When the 119Sn Mössbauer parameters of Sn$_6$NiY$_2$ (Cmmm, orthorhombic) is calculated with r2SCAN meta-GGA, the average isomer shift relative to CaSnO$_3$ or SnO$_2$ is 2.07 mm/s.

We ran r2SCAN meta-GGA on the 119Sn Mössbauer parameters of Sn$_3$Pt$_4$Ca$_2$ (Cmce, orthorhombic) and found that its average isomer shift relative to CaSnO$_3$ or SnO$_2$ is 1.61 mm/s.

When the 119Sn Mössbauer spectrum of Li2Sn3Br8 (C2/m) is calculated with r2SCAN+rVV10, the average isomer shift relative to CaSnO$_3$ or SnO$_2$ is 4.25 mm/s.

When the 119Sn Mössbauer parameters of Sn$_{13}$Ni$_4$Ca$_7$ (P4/m, tetragonal) is calculated with r2SCAN meta-GGA, the average isomer shift relative to CaSnO$_3$ or SnO$_2$ is 2.05 mm/s.

When the 119Sn Mössbauer parameters of Sn$_7$Ni$_2$Y$_3$ (Cmmm, orthorhombic) is calculated with r2SCAN meta-GGA, the average isomer shift relative to CaSnO$_3$ or SnO$_2$ is 2.03 mm/s.

We ran r2SCAN+rVV10 on the 119Sn Mössbauer parameters of Sn$_5$KBr$_{11}$ (C2/m, monoclinic) and found that its average isomer shift relative to CaSnO$_3$ or SnO$_2$ is 4.01 mm/s.

We ran r2SCAN meta-GGA on the 119Sn Mössbauer parameters of Sn$_3$InNi$_4$La$_2$ (P$\bar{4}$m2, tetragonal) and found that its average isomer shift relative to CaSnO$_3$ or SnO$_2$ is 1.69 mm/s.

When the 119Sn Mössbauer parameters of Sn$_4$Au$_4$Sr$_3$ (Immm, orthorhombic) is calculated with r2SCAN meta-GGA, the average isomer shift relative to CaSnO$_3$ or SnO$_2$ is 2.07 mm/s.

We ran r2SCAN meta-GGA on the 119Sn Mössbauer spectrum of Ba2CuSn3 (Fmmm) and found that its average isomer shift relative to CaSnO$_3$ or SnO$_2$ is 1.95 mm/s.

When the 119Sn Mössbauer parameters of Sn$_5$Ag$_4$Ba$_2$ (Immm, orthorhombic) is calculated with r2SCAN meta-GGA, the average isomer shift relative to CaSnO$_3$ or SnO$_2$ is 2.27 mm/s.

We ran r2SCAN+rVV10 on the 119Sn Mössbauer parameters of Sn$_3$Se$_2$Cl$_2$ (C2/m, monoclinic) and found that its average isomer shift relative to CaSnO$_3$ or SnO$_2$ is 3.61 mm/s.

When the 119Sn Mössbauer parameters of Sn$_3$AuY$_2$ (Fmmm, orthorhombic) is calculated with r2SCAN meta-GGA, the average isomer shift relative to CaSnO$_3$ or SnO$_2$ is 1.79 mm/s.

When the 119Sn Mössbauer parameters of Sn$_2$PtRhMg$_4$ (P$\bar{6}$m2, hexagonal) is calculated with r2SCAN meta-GGA, the average isomer shift relative to CaSnO$_3$ or SnO$_2$ is 1.68 mm/s.

We ran r2SCAN meta-GGA on the 119Sn Mössbauer parameters of Sn$_2$Ga$_3$Fe$_5$ (Cmcm, orthorhombic) and found that its average isomer shift relative to CaSnO$_3$ or SnO$_2$ is 1.64 mm/s.

When the 119Sn Mössbauer spectrum of Ca2Sn3 (P4/mbm) is calculated with r2SCAN meta-GGA, the average isomer shift relative to CaSnO$_3$ or SnO$_2$ is 2.27 mm/s.

When the 119Sn Mössbauer effect in Y6MnSn2S14 (yttrium manganese tin sulfide) (#143) is calculated with r2SCAN meta-GGA, the average isomer shift relative to CaSnO$_3$ or SnO$_2$ is 1.36 mm/s.

We ran r2SCAN meta-GGA on the 119Sn Mössbauer parameters of Sn$_3$PdLa (Pmn2$_1$, orthorhombic) and found that its average isomer shift relative to CaSnO$_3$ or SnO$_2$ is 2.14 mm/s.

We ran r2SCAN meta-GGA on the 119Sn Mössbauer spectrum of Sr3Zn2Sn4 (C2/m) and found that its average isomer shift relative to CaSnO$_3$ or SnO$_2$ is 1.87 mm/s.

We ran r2SCAN meta-GGA on the 119Sn Mössbauer spectrum of Hf2CoCuSn2 (P3m1) and found that its average isomer shift relative to CaSnO$_3$ or SnO$_2$ is 1.45 mm/s.

When the 119Sn Mössbauer parameters of Sn$_2$AgSbSe$_4$ (P2/m, monoclinic) is calculated with r2SCAN+rVV10, the average isomer shift relative to CaSnO$_3$ or SnO$_2$ is 3.56 mm/s.

We ran r2SCAN meta-GGA on the 119Sn Mössbauer parameters of Sn$_3$Ga$_2$Sr$_3$ (Cmcm, orthorhombic) and found that its average isomer shift relative to CaSnO$_3$ or SnO$_2$ is 2.10 mm/s.

We ran r2SCAN meta-GGA on the 119Sn Mössbauer parameters of Sn$_4$IrNi$_2$ (R$\bar{3}$m, rhombohedral) and found that its average isomer shift relative to CaSnO$_3$ or SnO$_2$ is 1.86 mm/s.

We ran r2SCAN meta-GGA on the 119Sn Mössbauer spectrum of Ti3TaSn2C2 (P3m1) and found that its average isomer shift relative to CaSnO$_3$ or SnO$_2$ is 1.99 mm/s.

We ran r2SCAN meta-GGA on the 119Sn Mössbauer parameters of Sn$_3$Mg$_2$ (Imma, orthorhombic) and found that its average isomer shift relative to CaSnO$_3$ or SnO$_2$ is 2.54 mm/s.